First-principles data

According to PBE0-D3(BJ)//ωB97X-D3(BJ), the gas-phase reaction Ru(tmm)(CO)2 + SiH3NHSiH3 → RuH(N(SiH3)2)(tmm)(CO)2 (second reactant: a molecular model of an imide bridge; surface modeled: silicon nitride; tmm: trimethylenemethane) (remark: not checked against measurements) has a TS enthalpy relative to isolated reactants (triplet surface, T = 298 K) of 207.4 kJ/mol.
At the PBE0-D3(BJ) level, the gas-phase reaction ZrCl3(OMe) → ZrHCl3 + HCHO (remark: not checked against measurements; the saddle lies below the separated products) shows a ΔH‡_298K for a single step of 259.3 kJ/mol and a ΔS‡ (298 K, 1 bar), one step of 6 J/(mol K).
At the ωB97M(2)//PBE0-D3(BJ) level, the gas-phase reaction PH2(iPr) → PH3 + propene (remark: not checked against measurements) shows a ΔH‡_298K for a single step of 294.0 kJ/mol.
At the r2SCAN-D4//PBE0-D3(BJ) level, the gas-phase reaction NiCp2 + NH3 → NiCp(NH2) + CpH (remark: not checked against measurements; the saddle lies below the separated products; the barrier from the reactants' complex may be much higher) shows a ΔH‡ (298 K), one step, relative to separated reactants of 124.6 kJ/mol.
At the ωB97M(2)//ωB97M-V level, the gas-phase reaction BEt3 → BHEt2 + C2H4 (remark: the same calculation in ωB97M-V missed its lab check) shows a ΔH‡_298K for a single step of 142.0 kJ/mol.
According to PBE0-D3(BJ)//ωB97X-D3(BJ), the gas-phase reaction Ni(CH2CHCH2)2 + CH3OH → Ni(CH2CHCH2)(CH3O) + CH3CHCH2 (remark: the same calculation in ωB97M-V missed its lab check on activation energies; the saddle lies below the separated products; part of the path wasn't followed, so the barrier may be higher) has an enthalpy of the singlet transition state relative to the separated reactants at 298 K of 40.8 kJ/mol.
At the CCSD(T)//ωB97X-D3(BJ) level, the gas-phase addition MoO2Cl2 + N2H4 → MoO(NH2NH)(OH)Cl2 (remark: not checked against measurements; its basis overbinds saddles with such heavy atoms, so the barrier is probably too low) shows an enthalpy of the singlet transition state relative to the separated reactants at 298 K of 63.6 kJ/mol.
According to ωB97M-V//PBE0-D3(BJ), the gas-phase reaction TeHMe → Te + CH4 (remark: not checked against measurements; the products need a change of spin) has a ΔH‡_298K for a single step of 167.2 kJ/mol, an activation Gibbs energy ΔG‡ at 298 K and 1 bar for a single step of 168 kJ/mol, an activation Gibbs energy ΔG‡ at 500 K and 1 bar for a single step of 168 kJ/mol and an activation Gibbs energy ΔG‡ at 700 K and 1 bar for a single step of 169 kJ/mol.
According to r2SCAN-D4//PBE0-D3(BJ), the gas-phase reaction Ge(NMe2)2 → GeH(NMe2) + MeN=CH2 (remark: not checked against measurements; the saddle lies below the separated products) has a ΔH‡_298K for a single step of 141.5 kJ/mol.
At the CCSD(T)//ωB97M-V level, the gas-phase reaction Ti(NHMe)4 → TiH(NHMe)3 + HN=CH2 (remark: not checked against measurements; the saddle lies below the separated products) shows a ΔH‡_298K for a single step of 180.4 kJ/mol.
According to PW6B95-D3(BJ)//ωB97X-D3(BJ), the gas-phase reaction MoOF4 + SiCl(OSiH3)3 → MoOClF3 + SiF(OSiH3)3 (second reactant: a molecular model of a chloride; surface modeled: silica) (remark: not checked against measurements) has an enthalpy of the singlet transition state relative to the separated reactants at 298 K of 47.6 kJ/mol.
At the ωB97M-V//ωB97X-D3(BJ) level, the gas-phase abstraction Rh(acac)(cod) + H → Rh(cyclo[CH2CH2CHCHCH2CHCHCH])(acac) + H2 (acac: acetylacetonate, cod: 1,5-cyclooctadiene) (remark: this method missed its lab check on activation energies) shows an activation enthalpy at 298 K relative to the separated reactants on the doublet surface of 16.2 kJ/mol.